Computed values

wurtzite GaN, defect pair of a Mg dopant on a Ga site and a Li dopant on a Ga site, net magnetization 1 μB (q = 0), 2 μB (q = -1), metastable geometry for q = -1
functional: r2SCAN
remark: the spin is unsure; from an extrapolated curve; such barriers missed their lab check, and real ones can be far lower
Eb (Marcus), electron capture, q = 0: 0.13 eV
classical activation energy for hole capture at charge -1, from the CC diagram: 0.50 eV
Marcus barrier for hole capture in charge state -1: 0.32 eV

ZB GaN containing 4.17% beryllium and 4.17% zirconium (cation basis), zero stress, one Ga₄₄Be₂Zr₂N₄₈ special quasirandom structure (SQS)
functional: PBEsol
remark: not checked against measurements
energy relative to the wurtzite-type (B4) structure: 22.9 meV per formula unit

bare monoclinic HfO2(-111), surface Hf atom (bonded to 6 O, and to I of the adsorbate; 1.3 Å below the adsorbate-free surface's top heavy atom) beside reacted HI (split into I (on Hf) and H (on O)), coverage 0.76 per nm²
functional: r2SCAN on r2SCAN+rVV10 geometries
remark: other products may be lower
ground-state q_Bader(Hf): 2.58 e
q_Bader(Hf) with the core hole (hole charge included): 2.65 e

Σ7 (0001) twist grain boundary in hcp Ti
functional: PBEsol
remark: not checked against measurements
W_sep (work of separation): 3.99 J m⁻²